Calculated properties

With EAM (force field), we obtain for Co3Ag2Cu2 (I4mm, No. 107) a K0 of 133 GPa.